Simulation summary

[vdW-DF3-opt2] HfIrRh₂ in P4/mmm: V/N = 15 Å³/atom
[HSE06] CaIr₂SiGe in I4mm, +1% biaxial strain in the (100) plane: V/N = 17 Å³/atom
[PBEsol] Nb2GaC MAX phase in P63/mmc: V/N = 14 Å³/atom
[r2SCAN] RbSc₂Cl₇ in Cmmm: V/N = 26 Å³/atom